Simulation summary

We ran r2SCAN ΔSCF on r2SCAN+rVV10 geometries on a surface In atom (bonded to 5 O, and to N of the adsorbate; 1.2 Å below the adsorbate-free surface's top heavy atom) beside intact adsorbed SiMe3(NMe2) on In₂O₃(111) (bixbyite, clean surface) (adsorbate coverage of 0.56 per nm²) (remark: its lab check passed, but had no case like this; its calibration, in a metal, may not carry over) and found that its BE(In 3d5/2) relative to E_vac of the surface prior to adsorption (single-line experimental calibration) is 449.51 eV.
When a surface In atom (bonded to 3 As, and to 2 O of the adsorbate; 2.4 Å below the adsorbate-free surface's top heavy atom) beside intact adsorbed RuO4 on In₀.₅Ga₀.₅As(110) (clean surface) (adsorbate coverage of 0.69 per nm²) is calculated with r2SCAN ΔSCF on r2SCAN+rVV10 geometries (remark: its lab check passed, but had no case like this; the alloy is an ordered stand-in; its calibration, in a metal, may not carry over; a bond of the surface opens), the BE(In 3d5/2) relative to E_vac of the surface prior to adsorption (single-line experimental calibration) is 449.02 eV.
When a surface In atom (bonded to 3 P, and to O of the adsorbate; 0.5 Å below the adsorbate-free surface's top heavy atom; one of 2 alike) beside intact adsorbed MoO2Cl2 on InP(110) (clean surface) (adsorbate coverage of 0.68 per nm²) is calculated with HSE06 ΔSCF on r2SCAN+rVV10 geometries (remark: its lab check passed, but had no case like this; its calibration, in a metal, may not carry over), the BE(In 3d5/2) relative to E_vac of the surface prior to adsorption (single-line experimental calibration) is 449.25 eV.
When an In atom (in C2H6In; bonded to 2 C, and to 2 Ge of the surface) of the adsorbed product of the step InMe3 → InMe2* + Me* on bare Ge(100), with buckled dimers (p(2×2)) (coverage 0.78 per nm²) is calculated with PBEsol ΔSCF on r2SCAN+rVV10 geometries (remark: its lab check passed, but had no case like this; its calibration, in a metal, may not carry over; the product may have lower forms), the BE(In 3d5/2) relative to E_vac of the surface prior to adsorption (single-line experimental calibration) is 448.56 eV.
When a surface In atom (bonded to 3 O, and to N of the adsorbate; 1.0 Å below the adsorbate-free surface's top heavy atom) beside the adsorbed product of the step Hf(NMe2)3* → Hf(NMe2)2* + NMe2* (earlier: Hf(NMe2)4 dissociates at its bond to NMe2) on bare amorphous InGaZnO4 (coverage 0.86 per nm²) is calculated with HSE06 ΔSCF on r2SCAN+rVV10 geometries (remark: its lab check passed, but had no case like this; one small patch, and a learned potential made the glass; its calibration, in a metal, may not carry over; the product may have lower forms), the BE(In 3d5/2) relative to E_vac of the surface prior to adsorption (single-line experimental calibration) is 450.41 eV.
We ran RPBE ΔSCF on r2SCAN+rVV10 geometries on an In atom (in C2H6In; bonded to 2 C, and to N and Ti of the surface) of the adsorbed product of the step InMe3 → InMe2* + Me* on bare TiN(100) (coverage 0.86 per nm²) (remark: its lab check passed, but had no case like this; its calibration, in a metal, may not carry over; the product may have lower forms) and found that its binding energy of the In 3d5/2 photoemission line (zero at the Fermi level, calibrated using one measured line) is 443.67 eV.